PET-OMat-S (machine-learned potential) run on Co1 Ni1 Ru1 Si6(100) in Imm2, film 7.6 angstroms in thickness finished: E_surf = 1.41 J m⁻²
LDA run on CdZn3S3Se in R3m, Bi substituting for Cd, 1 in 4 finished: net spin magnetization integrated over the cell = 0.926 Bohr magnetons, highest spin moment of any atom = 0.494 Bohr magnetons
PBEsol run on Pt4GeSi3 in Pmc21, neutral Pt interstitial, 32-atom cell, from the pure elements (remark: doubtful: it includes the strain energy of another functional's geometry) finished: formation energy E_f = 1.15 eV
PBE run on ordered W0.6Mo0.4N in P-6m2, neutral W vacancy (site 2 of 2), cell size N_atoms = 40 finished: D(E) averaged from about 0.4 eV below to about 0.4 eV above EF = 0.462 states/eV per atom
PBEsol run on Co1 Ni3(100) in I4/mmm, film 3.5 angstroms in thickness finished: magnetic moment = 1.00 μ_B/atom
revPBE run on Fe2CoPt3Ni2 in R3m (remark: doubtful: it includes the strain energy of another functional's geometry) finished: heat of formation = -0.04 eV/atom
rev-vdW-DF2 run on C4 Nb1 Ta2 Ti1 in P2/m, neutral Nb vacancy, 32-atom supercell, elemental reference states (remark: doubtful: it includes the strain energy of another functional's geometry) finished: formation energy E_f = 5.07 eV
PBE run on Sn1 Te3 Zn1 in R3m (remark: doubtful: it includes the strain energy of another functional's geometry) finished: heat of formation = -0.13 eV/atom
r2SCAN run on ordered Si2.5Ge0.5N4 in Cc, substitutional B on the Si site (site 2 of 5), 1 out of 10 finished: cell parameter a = 7.759 Å, b-axis lattice constant = 13.45 Å, lattice parameter c = 5.632 Å, average distance from the dopant site to its 4 nearest neighbors = 1.597 Å, change in cell volume per atom = -2.201 %
r2SCAN run on ordered Zn0.5Cd0.5O in P-4m2 (remark: doubtful: it includes the strain energy of another functional's geometry) finished: enthalpy of mixing ΔH_mix from the F-43m end members ZnO and CdO = 24.20 meV atom⁻¹
GFN1-xTB (tight binding) run on ordered Si0.5Ge0.5 in Imm2 finished: mean atomic volume = 23.1 Å3/atom
PBEsol run on ordered W0.5Mo0.5S1.5Te0.5, nanosheet (remark: doubtful) finished: electron affinity χ = 4.33 eV
r2SCAN run on Lu1 Ni1 P1 in F-43m, neutral Cu in an interstitial position, 24-atom supercell, elemental reference states (remark: doubtful: it includes the strain energy of another functional's geometry) finished: formation energy E_f = 2.31 eV
PBE+D3(BJ) run on ordered Ga0.75Al0.25P0.25As0.75 in Pm, neutral Ga on the P site, cell size N_atoms = 32 finished: theoretical largest spacing between adjacent energy levels near the Fermi level = 0.422 eV, theoretical highest occupied to lowest unoccupied eigenvalue gap = 0.000 eV
r2SCAN run on Mn(001) in Fm-3m, film 13.8 angstroms in thickness (remark: doubtful) finished: D(E) averaged from about 0.2 eV below to about 0.2 eV above EF = 1.451 states/eV per atom
PBEsol run on GaB5Sb3As3 in Cm (remark: doubtful: it includes the strain energy of another functional's geometry) finished: enthalpy of mixing ΔH_mix from the Cm end members GaB5As6 and GaB5Sb6 = 61.47 meV atom⁻¹